Computed values

With DFT (PBEsol), we obtain for Ti substituting for Mn in MnNi7 (Fm-3m) (1 in 4) a DOS near EF (about ±0.4 eV) of 1.247 states/eV per atom, a spin polarization near the Fermi level of -39.75 % and a max. atomic spin moment ms of 3.190 μB. With DFT (PBEsol), we obtain for GaNiRu2Sc4 (R-3m, #166) a DOS near EF (about ±0.4 eV) of 0.548 states/eV per atom. With TM, we obtain for a neutral Co antisite on the Al site (Co(Al)) (next to 10 Al and 1 Fe) in Al12CoFe (Amm2, #38) (28 atoms per supercell) a DOS near EF (about ±0.4 eV) of 0.360 states/eV per atom. With DFT (PBEsol), we obtain for Co2Sc2Si (P-1, #2) a DOS near EF (about ±0.4 eV) of 0.837 states/eV per atom. Calculations on MoLa2MgO6 (R-3, #148) with r²SCAN+rVV10 yield a DOS near EF (about ±0.4 eV) of 0.302 states/eV per atom, a spin polarization near the Fermi level of 100 % and a max. atomic spin moment ms of 1.197 μB. With hybrid DFT (HSE06), we obtain for the neutral Sr vacancy (V(Sr)) (8-fold site) in SnGa2Sr5 (Fmmm, #69) (32 atoms per supercell) a DOS near EF (about ±0.4 eV) of 0.568 states/eV per atom. With mBEEF, we obtain for GaAlAg2Mg2Ba2 (Pm, #6) a DOS near EF (about ±0.4 eV) of 0.587 states/eV per atom. With OFR2, we obtain for Zr6B2CS3 (P-1, #2) a DOS near EF (about ±0.4 eV) of 0.336 states/eV per atom. With DFT (r2SCAN), we obtain for a neutral vanadium antisite on the Nb site in WVNb2 (P4/mmm, #123) (32 atoms per supercell) (remark: not the ground state; doubtful) a DOS near EF (about ±0.4 eV) of 1.220 states/eV per atom. Calculations on the neutral Te vacancy (Vac(Te)) (site 3 of 4) in VMo3Se4Te4 (P1, #1) (24 atoms per supercell) with rVV10 (remark: doubtful: it relaxed to a cell whose proportions differ from the given one's by over 8%) yield a DOS near EF (about ±0.4 eV) of 0.470 states/eV per atom, a spin polarization near the Fermi level of -7.15 %, a total spin magnetic moment of the cell of 1.055 μB and a max. atomic spin moment ms of 0.495 μB. Calculations on AlInSc (P-6m2, #187) with DFT (r2SCAN) yield a DOS near EF (about ±0.4 eV) of 0.410 states/eV per atom. Calculations on a neutral Pd antisite on the Sb site (Pd(Sb)) in PtPdSb2 (P-3m1, #164) (36 atoms per supercell) with DFT (r2SCAN) yield a DOS near EF (about ±0.4 eV) of 0.475 states/eV per atom. Calculations on an I-on-Te substitution (I(Te)) in Sc2TeSe (R3m, #160) (25% I-doped) with hybrid DFT (HSE06) yield a DOS near EF (about ±0.4 eV) of 0.368 states/eV per atom. With DFT (r2SCAN), we obtain for a neutral Ti vacancy in ZrTiMoPd (F-43m) (32-atom cell) a DOS near EF (about ±0.4 eV) of 0.662 states/eV per atom. With DFT (LDA), we obtain for C49-TiSi2 a DOS near EF (about ±0.4 eV) of 0.293 states/eV per atom. Calculations on Ti5Si3O (P63/mcm, #193) with DFT (LDA) yield a DOS near EF (about ±0.4 eV) of 0.558 states/eV per atom.